B2 GaCo (Pm-3m), +2% uniaxial strain along [001] by DFT-PBEsol => energy relative to the unstrained cell 1.046 meV/atom, uniaxial stress, positive in tension 1.255 GPa
BaCuIn3 intermetallic (Pm-3m) by DFT-HSE06 => lowest optical phonon at the zone centre (negative if imaginary) -50.24 cm⁻¹